{"compound": "free-standing (100) slab of polar orthorhombic (Pca21) ZrO₂ with 6 cation layers", "system": "polar axis c, 1×2 cell, bare, doped with 1 La for Zr and 1 interstitial H per 51 Å² cell, dopants in the middle layers", "method": "r2SCAN+rVV10", "remark": "not checked against measurements; the k-mesh can miss a band edge", "depth of the valence band maximum below the higher of the two surface vacuum levels [eV]": 7.58, "lower of the two faces' vacuum levels minus the valence band edge energy [eV]": 7.44, "χ (face with higher E_vac) [eV]": 3.58, "electron affinity of the surface with the lower vacuum level [eV]": 3.43, "calculated Eg (counting any surface states) [eV]": 4.01}
{"compound": "Si", "space_group": "Fd-3m", "system": "recoiling Si atom, bonded to 4 Si, 144-atom cell at 0 K, kicked along [-1 -0.32 -0.49], 54° from pointing at a bonded neighbour, on a line that passes 0.6 Å from the Si atom 4.5 Å ahead, one trajectory after a recoil of 15.7 eV", "method": "r2SCAN molecular dynamics", "remark": "from the last frame, without relaxing", "number of surviving Si vacancies": 1, "number of surviving interstitials, off-site atoms and antisites": 1, "number of atoms relocated to another lattice site of their own species": 0.00, "final distance of the primary recoil atom from its original lattice site [Å]": 4.5}
{"compound": "amorphous InGaZnO4 of low density (4.75 g/cm³)", "system": "Zn atom (with a share of the trapped electrons; neighbours O at 1.96, 2.05 and 2.05 Å; nearest metal In at 2.70 Å; 3.64 Å from the defect) at interstitial H (charge -1; as a hydroxyl; nearest metals Zn at 2.5 Å, In at 2.9 Å, Ga at 3.3 Å, Ga at 3.4 Å and Zn at 3.6 Å)", "method": "HSE06 on r2SCAN geometries", "remark": "such values missed their lab check; a learned potential made the glass; it may ionize in a larger cell; metals trap two of the electrons, and in HSE06 such forms are almost never as stable as charge +1", "⁶⁷Zn quadrupole coupling C_Q (eQV_zz/h) [MHz]": 29.0, "quadrupolar asymmetry": 0.27}
{"compound": "baddeleyite (ZrO₂)", "system": "point defect N(O), charge state -1, at the O site coordinated by 4 Zr at 2.15–2.27 Å", "method": "r2SCAN", "Bader charge of one O atom 3.3 Å from the defect center [e]": -1.30, "Bader charge of one O atom 3.6 Å from the defect center [e]": -1.31, "Bader charge of one O atom 3.7 Å from the defect center [e]": -1.36, "Bader charge of one O atom 4.0 Å from the defect center [e]": -1.30, "Bader charge of one O atom 4.3 Å from the defect center [e]": -1.31, "Bader charge of one Zr atom 4.5 Å from the defect center [e]": 2.65}
{"compound": "an isolated pair of neutral Al and Sc atoms", "system": "lowest electronic state found, relative to the separate atoms", "method": "scalar-relativistic Hartree-Fock", "remark": "not checked against measurements", "energy relative to the separated atoms at R = 1.6 Å [eV]": 9.197, "energy relative to the separated atoms at R = 1.8 Å [eV]": 4.830, "energy relative to the separated atoms at R = 2 Å [eV]": 2.319, "energy relative to the separated atoms at R = 2.2 Å [eV]": 0.969, "energy relative to the separated atoms at R = 2.4 Å [eV]": 0.315}
{"compound": "wurtzite AlN with P on 4.17% of the anion sites", "system": "stress-free, Al48P2N46 cell", "method": "r2SCAN", "remark": "the same calculation in r2SCAN+rVV10 missed its lab check", "ion-clamped dielectric constant perpendicular to c": 4.38, "high-frequency relative permittivity ε∞ along c": 4.63}
{"compound": "BuPO3H2 adsorbed on bare RuO2(110)", "system": "not dissociated, surface concentration 0.85E14 cm-2", "method": "r2SCAN+rVV10", "remark": "this method missed its lab check; the slab's magnetism is unchecked; the slab's magnetism is probably much exaggerated; at best metastable, as a reacted form is lower in r2SCAN+rVV10", "adsorption energy, negative when adsorption is favourable [eV]": -2.77}
{"compound": "aniline adsorbed on hydroxylated monoclinic HfO2(001), with 7.6 bridging OH per nm²", "system": "not dissociated, surface concentration 0.95E14 cm-2", "method": "RPA+rSE@PBEsol//r2SCAN+rVV10", "remark": "not checked against measurements", "adsorption energy, negative when adsorption is favourable [eV]": -1.31}
{"compound": "α-quartz SiO₂", "system": "point defect As(Si), net magnetization 1 μB (q = 0), 0 μB (q = -1)", "method": "DD-r2SCAN", "remark": "one charge is never the lowest (negative U); such values missed their lab check", "Eem^vert (e⁻ capture, initial q = 0) [eV]": 2.37, "E_abs for electron photoemission to the conduction band from q = -1 (vertical) [eV]": 6.10, "vertical optical emission energy, defect to valence band, charge -1 before capture [eV]": 4.48, "vertical photoionisation energy for hole release from charge state 0 [eV]": 8.21}
{"compound": "a-SiOₓ, x = 1.5, with a single Sn interstitial", "system": "+1 charge state, Fermi level at the middle of the gap, averaged over supercells using the most stable site in each", "method": "r2SCAN", "remark": "not checked against measurements; the glass is a bond-switching model", "solution energy relative to bulk Sn [eV]": 2.70, "solution energy relative to an isolated Sn atom [eV]": -0.43}
{"compound": "interstitial O at the coincidence interface of Si-terminated CoSi2(111) with N-terminated WC-type TaN(0001)", "system": "most stable site, one solute atom per 0.86 nm², matched at 7:12 surface cells, rotated by 10.9°, TaN strained by -2.2% and -2.2%", "method": "r2SCAN", "remark": "an idealized interface, with no sites tried inside the TaN; a lower structure may exist; the clean interface may be only metastable", "nearest Si neighbour distance from the O solute [Å]": 1.85, "nearest Co neighbour distance from the O solute [Å]": 1.96, "atoms-in-molecules (AIM) charge of the O solute atom [e]": -1.70, "Voronoi polyhedral volume of the O solute atom [Å³]": 10.2}
{"compound": "bare TiN(100)", "system": "inhibitor layer of HCOOH (bound by HCOOH → CHO2* + ½ H2), 1.78 nm² cell, 0.6 molecules per nm²", "method": "r2SCAN+rVV10", "remark": "its electronic state is in doubt", "mean d(O-Ti) of the bonds to the surface [Å]": 2.10, "Bader charge of the largest adsorbed moiety of a molecule, averaged over the molecules [e]": -0.77, "change in cell dipole moment relative to the uninhibited surface, positive with the positive end outward [e Å]": -0.18}
{"compound": "an extra Al atom in fluorosilicate glass (SiOF) with 7% F", "system": "charge +3, Fermi level at mid-gap, mean over cells' lowest sites", "method": "HSE06 on r2SCAN geometries", "remark": "not checked against measurements; the glass is a bond-switching model", "solution energy relative to an isolated Al atom [eV]": 0.20}
{"compound": "isolated Mo atom on suspended single-layer h-BN containing a V_B, strained 4% biaxially in tension", "method": "r2SCAN+rVV10", "remark": "not checked against measurements; leaving the opening costs more", "energy barrier for passing through the monolayer from the landing site [eV]": 1.08}
{"compound": "O vacancy with added H near the amorphous Al₂O₃/amorphous In₃GaZn₂O₈ interface", "system": "0.4 angstroms inside the Al₂O₃ (amorphous) from interface 2", "method": "r2SCAN", "remark": "one site in one model; a nearby site is lower; a lower state of another sort isn't counted; includes a wider rearrangement of the stack; a lower structure may be missing; the passivant doesn't stay bonded at the defect; its depth differs with its charge; not checked against measurements", "EB, positive when bound, relative to interstitial H 5.8 Å deep in amorphous Al₂O₃, EF = E_VBM of amorphous In₃GaZn₂O₈ [eV]": -0.23, "binding energy (positive if bound) relative to interstitial H 5.8 Å into the amorphous Al₂O₃, Fermi level at mid-gap of amorphous In₃GaZn₂O₈ [eV]": -0.23, "hydrogen binding energy with respect to interstitial H 5.8 Å into amorphous Al₂O₃ (positive = bound), Fermi level at the conduction-band minimum of amorphous In₃GaZn₂O₈ [eV]": -0.23}
{"compound": "reaction Al(CH3)* → Al* + CH3* on Al/Ni-terminated NiAl(110) precovered with 12.8 Al per nm²", "system": "slab area 0.94 × 10⁻¹⁴ cm² per cell", "method": "harmonic transition-state theory on rev-vdW-DF2", "remark": "this method missed its lab check on clean surfaces' barriers", "log10 k_fwd (s⁻¹) at 200 °C": 5.3, "log10 k_fwd (s⁻¹) at 300 °C": 6.5, "log10 k_fwd (s⁻¹) at 400 °C": 7.3}